First-principles data

amorphous InGaZnO₄ (a-InGaZnO₄), Ga atom (bonded to 4 O; 3.23 Å from the defect) at interstitial H (charge -1; as H on metal; nearest metals In at 1.8 Å, Zn at 2.0 Å, Ga at 2.9 Å, Ga at 3.0 Å and Ga at 3.2 Å) / DFT (r2SCAN) (remark: such values missed their lab check; a learned potential made the glass; usually not the lowest form at this charge; includes a lasting rearrangement of the glass) / ⁷¹Ga quadrupole coupling constant (C_Q): 14.8 MHz / asymmetry parameter η of the electric field gradient tensor: 0.26